## Al3Ni5 (space group Cmmm), 0.2 at.% Ni excess, a < b
PBEsol + dilute-defect thermodynamics results
remark: the same calculation in r2SCAN missed its lab check on diffusion in compounds
c-axis effective activation energy for diffusion mediated by Al vacancies at 300 °C, E_f + Em: 2.61 eV
c-axis effective activation energy for diffusion mediated by Ni vacancies at 300 °C, E_f + Em: 3.09 eV
apparent c-axis diffusion activation energy at 300 °C, Al antisite–vacancy complex mechanism, formation plus migration: 3.90 eV
Q_eff (Ni interstitial, ∥ c, 300 °C), formation plus migration: 3.98 eV

## AlAu (space group P2_1/m), 0.2 at.% Al-rich, unit cell with β = 92°
r2SCAN + dilute-defect thermodynamics results
remark: this method missed its lab check on diffusion in compounds
effective activation energy at 300 °C of diffusion by the Al vacancy, formation plus migration (across (100)): 2.11 eV
effective activation energy at 300 °C of diffusion by the Au interstitial, formation plus migration (across (100)): 3.24 eV

## Al3Ru2 (space group I4/mmm), Ru-rich by 0.2 at.%
RPBE + dilute-defect thermodynamics results
remark: the same calculation in r2SCAN missed its lab check on diffusion in compounds; uses lower magnetic states in which it wasn't relaxed
effective activation energy for Al-vacancy-mediated diffusion in the basal plane at 300 °C (formation + migration): 2.07 eV
effective activation energy for Ru-vacancy-mediated diffusion in the basal plane at 300 °C (formation + migration): 5.24 eV
effective activation energy for diffusion in the basal plane via the Al antisite-vacancy pair at 300 °C (formation + migration): 8.44 eV
effective activation energy for diffusion in the basal plane via the Ru antisite-vacancy pair at 300 °C (formation + migration): 1.70 eV
effective activation energy for divacancy-mediated diffusion in the basal plane at 300 °C (formation + migration): 5.10 eV
effective activation energy for Al interstitial-mediated diffusion in the basal plane at 300 °C (formation + migration): 5.55 eV

## AlSc (space group Pm-3m), Al-rich by 0.2 at.%
PBEsol + dilute-defect thermodynamics results
remark: the same calculation in r2SCAN missed its lab check on diffusion in compounds
apparent activation energy for diffusion by the Al vacancy mechanism at 300 °C, including vacancy formation and migration: 3.58 eV
apparent activation energy for diffusion by the Sc vacancy mechanism at 300 °C, including vacancy formation and migration: 1.87 eV
total effective activation energy Q for diffusion by the Al antisite/vacancy defect pair at 300 °C, sum of formation and migration terms: 1.69 eV
total effective activation energy Q for diffusion by the Sc antisite/vacancy defect pair at 300 °C, sum of formation and migration terms: 5.24 eV
Q2V,eff at 300 °C (E_f,2V + Em,2V): 3.08 eV
Arrhenius activation energy of diffusion by Al interstitials at 300 °C, including defect formation and migration: 3.67 eV

## Al3Y (space group P6_3/mmc), Y-rich by 0.2 at.%
r2SCAN + dilute-defect thermodynamics results
remark: this method missed its lab check on diffusion in compounds
c-axis effective activation energy for diffusion mediated by Al vacancies at 300 °C, E_f + Em: 1.80 eV
apparent c-axis diffusion activation energy at 300 °C, Al antisite–vacancy complex mechanism, formation plus migration: 11.51 eV
apparent c-axis diffusion activation energy at 300 °C, Y antisite–vacancy complex mechanism, formation plus migration: 1.49 eV
Q_eff (Al interstitial, ∥ c, 300 °C), formation plus migration: 4.40 eV

## AlPt (space group P2_13), Pt-rich by 0.2 at.%
RPBE + dilute-defect thermodynamics results
remark: the same calculation in r2SCAN missed its lab check on diffusion in compounds
apparent activation energy for diffusion by the Al vacancy mechanism at 300 °C, including vacancy formation and migration: 1.75 eV
apparent activation energy for diffusion by the Pt vacancy mechanism at 300 °C, including vacancy formation and migration: 4.20 eV
total effective activation energy Q for diffusion by the Al antisite/vacancy defect pair at 300 °C, sum of formation and migration terms: 7.78 eV
total effective activation energy Q for diffusion by the Pt antisite/vacancy defect pair at 300 °C, sum of formation and migration terms: 1.63 eV
Arrhenius activation energy of diffusion by Al interstitials at 300 °C, including defect formation and migration: 5.42 eV
Arrhenius activation energy of diffusion by Pt interstitials at 300 °C, including defect formation and migration: 3.87 eV

## Al2Ca (space group Fd-3m), 0.2 at.% excess Ca
PBEsol + dilute-defect thermodynamics results
remark: the same calculation in r2SCAN missed its lab check on diffusion in compounds
apparent activation energy for diffusion by the Al vacancy mechanism at 300 °C, including vacancy formation and migration: 1.55 eV
apparent activation energy for diffusion by the Ca vacancy mechanism at 300 °C, including vacancy formation and migration: 3.43 eV
total effective activation energy Q for diffusion by the Al antisite/vacancy defect pair at 300 °C, sum of formation and migration terms: 6.72 eV
total effective activation energy Q for diffusion by the Ca antisite/vacancy defect pair at 300 °C, sum of formation and migration terms: 1.51 eV
Q2V,eff at 300 °C (E_f,2V + Em,2V): 4.07 eV
Arrhenius activation energy of diffusion by Al interstitials at 300 °C, including defect formation and migration: 3.64 eV

## OsAl (space group Pm-3m), 0.2 at.% excess Al
PBEsol + dilute-defect thermodynamics results
remark: the same calculation in r2SCAN missed its lab check on diffusion in compounds
apparent activation energy for diffusion by the Al vacancy mechanism at 300 °C, including vacancy formation and migration: 5.83 eV
apparent activation energy for diffusion by the Os vacancy mechanism at 300 °C, including vacancy formation and migration: 3.95 eV
total effective activation energy Q for diffusion by the Al antisite/vacancy defect pair at 300 °C, sum of formation and migration terms: 3.65 eV
Arrhenius activation energy of diffusion by Os interstitials at 300 °C, including defect formation and migration: 7.07 eV

## Al2Sc (space group Fd-3m), Sc-rich by 0.2 at.%
r2SCAN + dilute-defect thermodynamics results
remark: this method missed its lab check on diffusion in compounds
apparent activation energy for diffusion by the Al vacancy mechanism at 300 °C, including vacancy formation and migration: 1.70 eV
apparent activation energy for diffusion by the Sc vacancy mechanism at 300 °C, including vacancy formation and migration: 4.00 eV
total effective activation energy Q for diffusion by the Al antisite/vacancy defect pair at 300 °C, sum of formation and migration terms: 7.58 eV
total effective activation energy Q for diffusion by the Sc antisite/vacancy defect pair at 300 °C, sum of formation and migration terms: 1.74 eV
Q2V,eff at 300 °C (E_f,2V + Em,2V): 4.76 eV

## Al3Lu (space group Pm-3m), Lu-rich by 0.2 at.%
PBEsol + dilute-defect thermodynamics results
remark: the same calculation in r2SCAN missed its lab check on diffusion in compounds
apparent activation energy for diffusion by the Al vacancy mechanism at 300 °C, including vacancy formation and migration: 1.74 eV
total effective activation energy Q for diffusion by the Lu antisite/vacancy defect pair at 300 °C, sum of formation and migration terms: 1.80 eV
Arrhenius activation energy of diffusion by Al interstitials at 300 °C, including defect formation and migration: 2.72 eV

## Al5W (space group P6322), 0.2 at.% excess Al
r2SCAN + dilute-defect thermodynamics results
remark: this method missed its lab check on diffusion in compounds
effective activation energy for Al-vacancy-mediated diffusion in the basal plane at 300 °C (formation + migration): 2.32 eV
effective activation energy for diffusion in the basal plane via the Al antisite-vacancy pair at 300 °C (formation + migration): 5.18 eV
effective activation energy for Al interstitial-mediated diffusion in the basal plane at 300 °C (formation + migration): 4.74 eV

## vanadium trialuminide (Al3V) (space group I4/mmm), D0_22 structure, 0.2 at.% excess Al
RPBE + dilute-defect thermodynamics results
remark: the same calculation in r2SCAN missed its lab check on diffusion in compounds
effective activation energy for Al-vacancy-mediated diffusion in the basal plane at 300 °C (formation + migration): 2.71 eV
effective activation energy for Al interstitial-mediated diffusion in the basal plane at 300 °C (formation + migration): 5.06 eV

## Ni2Al3 (space group P-3m1), 0.2 at.% excess Al
r2SCAN + dilute-defect thermodynamics results
remark: this method missed its lab check on diffusion in compounds
effective activation energy for Al-vacancy-mediated diffusion in the basal plane at 300 °C (formation + migration): 3.96 eV
effective activation energy for Ni-vacancy-mediated diffusion in the basal plane at 300 °C (formation + migration): 3.07 eV
effective activation energy for Ni interstitial-mediated diffusion in the basal plane at 300 °C (formation + migration): 3.57 eV

## Al8Mo3 (space group C2/m), 0.2 at.% Al-rich, unit cell with β = 101°
RPBE + dilute-defect thermodynamics results
remark: the same calculation in r2SCAN missed its lab check on diffusion in compounds
Q_eff (E_f + Em) for diffusion via Al vacancies, ∥ a, 300 °C: 3.44 eV
effective activation energy for Al interstitial-mediated diffusion along the a axis at 300 °C (formation + migration): 4.35 eV

## niobium trialuminide (Al3Nb) (space group I4/mmm), D0_22 structure, 0.2 at.% excess Nb
PBEsol + dilute-defect thermodynamics results
remark: the same calculation in r2SCAN missed its lab check on diffusion in compounds
c-axis effective activation energy for diffusion mediated by Al vacancies at 300 °C, E_f + Em: 2.76 eV
apparent c-axis diffusion activation energy at 300 °C, Al antisite–vacancy complex mechanism, formation plus migration: 12.82 eV
apparent c-axis diffusion activation energy at 300 °C, Nb antisite–vacancy complex mechanism, formation plus migration: 2.78 eV
Q_eff (Al interstitial, ∥ c, 300 °C), formation plus migration: 5.83 eV

## tantalum trialuminide (Al3Ta) (space group I4/mmm), D0_22 structure, 0.2 at.% excess Ta
r2SCAN + dilute-defect thermodynamics results
remark: this method missed its lab check on diffusion in compounds
effective activation energy for Al-vacancy-mediated diffusion in the basal plane at 300 °C (formation + migration): 2.51 eV
effective activation energy for diffusion in the basal plane via the Al antisite-vacancy pair at 300 °C (formation + migration): 11.09 eV
effective activation energy for diffusion in the basal plane via the Ta antisite-vacancy pair at 300 °C (formation + migration): 2.57 eV
effective activation energy for Al interstitial-mediated diffusion in the basal plane at 300 °C (formation + migration): 5.68 eV
effective activation energy for Ta interstitial-mediated diffusion in the basal plane at 300 °C (formation + migration): 6.77 eV